{"formula": "Mo13O33", "sg": "P1", "xc": "r2SCAN+U", "theoretical density [g/cm³]": 4.77, "E_hull (compound itself excluded from the hull) [meV atom⁻¹]": 45}
{"formula": "cubic scandium antimonide Sc32Sb31", "sg": "Im-3m", "case": "no spin", "xc": "r2SCAN", "theoretical density [g/cm³]": 5.73, "cohesive energy Ec [eV atom⁻¹]": 3.98, "N(EF) [per eV per atom]": 0.903}
{"formula": "calcium ferrite-type strontium indate", "xc": "r2SCAN+rVV10", "theoretical density [g/cm³]": 6.88, "E_hull (compound itself excluded from the hull) [meV atom⁻¹]": -80, "cohesive energy Ec [eV atom⁻¹]": 4.98}
{"formula": "CaNiVO(PO4)2", "sg": "Pnma", "xc": "r2SCAN+U", "theoretical density [g/cm³]": 3.56, "E_hull (compound itself excluded from the hull) [meV atom⁻¹]": -22}
{"formula": "cubic Mn3GeC", "sg": "Pm-3m", "xc": "r2SCAN", "theoretical density [g/cm³]": 6.48, "E_hull (compound itself excluded from the hull) [meV atom⁻¹]": 53, "cohesive energy Ec [eV atom⁻¹]": 4.33, "N(EF) [per eV per atom]": 0.67}
{"formula": "tetragonal copper mercury beryllium oxide Cu32Hg15BeO64", "sg": "I-4", "xc": "r2SCAN+U", "theoretical density [g/cm³]": 8.25, "E_hull (compound itself excluded from the hull) [meV atom⁻¹]": 98}
{"formula": "orthorhombic vanadium iron silicide VFeSi", "sg": "Ima2", "case": "no spin", "xc": "r2SCAN", "theoretical density [g/cm³]": 6.35, "cohesive energy Ec [eV atom⁻¹]": 4.99, "N(EF) [per eV per atom]": 1.134}
{"formula": "cubic iron silicide Fe13Si3", "sg": "Pm-3m", "xc": "r2SCAN", "theoretical density [g/cm³]": 7.43, "E_hull (compound itself excluded from the hull) [meV atom⁻¹]": 17, "cohesive energy Ec [eV atom⁻¹]": 4.82, "N(EF) [per eV per atom]": 0.72}
{"formula": "brownmillerite dicalcium aluminate", "xc": "r2SCAN+rVV10", "theoretical density [g/cm³]": 3.53, "E_hull (compound itself excluded from the hull) [meV atom⁻¹]": -4, "cohesive energy Ec [eV atom⁻¹]": 6.27, "lab value": "density = 3.481 g/cm³ (X-ray density)"}
{"formula": "cubic intermetallic Pd3In", "sg": "Pm-3m", "xc": "r2SCAN", "theoretical density [g/cm³]": 11.25, "E_hull (compound itself excluded from the hull) [meV atom⁻¹]": 30, "cohesive energy Ec [eV atom⁻¹]": 4.14, "N(EF) [per eV per atom]": 0.75}
{"formula": "CdSb4Te7", "sg": "P-3m1", "xc": "vdW-DF3-opt2", "theoretical density [g/cm³]": 6.52, "E_hull (compound itself excluded from the hull) [meV atom⁻¹]": 8}
{"formula": "orthorhombic samarium tantalum oxide Sm3TaO7", "sg": "C222_1", "xc": "r2SCAN", "theoretical density [g/cm³]": 7.95, "E_hull (compound itself excluded from the hull) [meV atom⁻¹]": -28}
{"formula": "orthorhombic potassium titanium tantalum oxide KTiTaO5", "sg": "Pnma", "xc": "PBEsol", "theoretical density [g/cm³]": 5.16, "E_hull (compound itself excluded from the hull) [meV atom⁻¹]": 26}
{"formula": "tetragonal BiOS", "sg": "I4/mmm", "xc": "r2SCAN+rVV10", "theoretical density [g/cm³]": 7.63, "E_hull (compound itself excluded from the hull) [meV atom⁻¹]": 80, "cohesive energy Ec [eV atom⁻¹]": 3.72}
{"formula": "Rh2FeSn", "sg": "Fm-3m", "xc": "r2SCAN", "theoretical density [g/cm³]": 10.52, "E_hull (compound itself excluded from the hull) [meV atom⁻¹]": 53, "cohesive energy Ec [eV atom⁻¹]": 5.03, "N(EF) [per eV per atom]": 0.52}
{"formula": "rhombohedral intermetallic Li3Ir2Al3", "sg": "R3m", "xc": "r2SCAN", "theoretical density [g/cm³]": 7.54, "E_hull (compound itself excluded from the hull) [meV atom⁻¹]": -2, "cohesive energy Ec [eV atom⁻¹]": 4.38, "N(EF) [per eV per atom]": 0.31}
{"formula": "skutterudite Sn3Ir2Se3", "sg": "R-3", "xc": "r2SCAN+rVV10", "theoretical density [g/cm³]": 8.95, "E_hull (compound itself excluded from the hull) [meV atom⁻¹]": -58, "cohesive energy Ec [eV atom⁻¹]": 4.74, "lab value": "density = 9.054 g/cm³ (rhombohedral, calculated from X-ray cell)"}
{"formula": "orthorhombic intermetallic V5Au", "sg": "Cmmm", "xc": "r2SCAN", "theoretical density [g/cm³]": 8.89, "cohesive energy Ec [eV atom⁻¹]": 4.52, "N(EF) [per eV per atom]": 0.78}
{"formula": "rhombohedral calcium titanium boride CaTi11B24", "sg": "R-3m", "xc": "r2SCAN", "theoretical density [g/cm³]": 4.35, "E_hull (compound itself excluded from the hull) [meV atom⁻¹]": 56, "cohesive energy Ec [eV atom⁻¹]": 6.62, "N(EF) [per eV per atom]": 0.15}
{"formula": "monoclinic cesium copper manganese fluoride CsCuMnF6", "sg": "C2/c", "xc": "r2SCAN", "theoretical density [g/cm³]": 4.33, "E_hull (compound itself excluded from the hull) [meV atom⁻¹]": -2, "cohesive energy Ec [eV atom⁻¹]": 4.08}
{"formula": "orthorhombic intermetallic Ho2Ni2Pb", "sg": "Cmmm", "xc": "r2SCAN", "theoretical density [g/cm³]": 10.73, "E_hull (compound itself excluded from the hull) [meV atom⁻¹]": -3, "N(EF) [per eV per atom]": 0.58}
{"formula": "LuIn2", "sg": "Cmmm", "xc": "r2SCAN", "theoretical density [g/cm³]": 9.26, "E_hull (compound itself excluded from the hull) [meV atom⁻¹]": -12, "cohesive energy Ec [eV atom⁻¹]": 3.51, "N(EF) [per eV per atom]": 0.40}
{"formula": "AcPtAl", "sg": "Pnma", "xc": "r2SCAN", "theoretical density [g/cm³]": 10.26, "E_hull (compound itself excluded from the hull) [meV atom⁻¹]": 85, "cohesive energy Ec [eV atom⁻¹]": 5.29, "N(EF) [per eV per atom]": 0.61}
{"formula": "monoclinic magnesium cadmium telluride Mg2CdTe3", "sg": "Cc", "xc": "r2SCAN+rVV10", "theoretical density [g/cm³]": 4.46, "E_hull (compound itself excluded from the hull) [meV atom⁻¹]": 2, "cohesive energy Ec [eV atom⁻¹]": 2.94}